First-principles data

1. TaZr$_{3}$S$_{8}$ (#166), neutral C interstitial defect, relative to the pure elements, supercell of 24 atoms: HSE06+D3(BJ) (remark: doubtful: it includes the strain energy of another functional's geometry) formation energy 2.25 eV
2. TaTiSi (#157), Ge substituting for Si (6-fold site), sublattice concentration 1/9: r²SCAN (remark: doubtful: the average over energy may be far from the value at the Fermi level itself, and can even change the other way) mean density of states in a window of roughly ±0.4 eV centred on E$_{F}$ 0.754 states/eV per atom
3. Hg$_{3}$SSe$_{2}$ (#9): PET-OMat-S (machine-learned potential) ΔE$_{f}$ -0.17 eV atom⁻¹
4. La2Cu3PtGe4 (P-4m2), neutral Ge-on-Cu antisite (4-fold site), 30-atom cell, from the pure elements: SG4 (remark: doubtful: it includes the strain energy of another functional's geometry) formation energy -0.03 eV
5. GaCr$_{2}$V$_{2}$Se$_{8}$ (#44), neutral Cr vacancy, relative to the pure elements, supercell of 26 atoms: r²SCAN formation energy 3.35 eV
6. ilmenite-type NbLiO$_{3}$, Fe substituting for Li, sublattice concentration 1/8: mBEEF (remark: doubtful: it includes the strain energy of another functional's geometry) substitution energy 3.79 eV
7. hexagonal Ga$_{2}$S$_{3}$ (#169), Rh substituting for Ga (site 2 of 2), sublattice concentration 1/12: r2SCAN+SOC substitution energy 1.93 eV
8. Cs$_{5}$H$_{4}$Br (#12), neutral H vacancy (site 2 of 2), cell size N$_{atoms}$ = 30: GGA-PBEsol calculated widest band gap in the vicinity of the Fermi level 1.994 eV, calculated HOMO-LUMO energy gap ΔE$_{HL}$ 0.431 eV